First-principles data

Crystal; Symmetry; Functional; Energy of formation [eV/atom]
RbWMo2S3; Pm; r²SCAN+rVV10; -0.87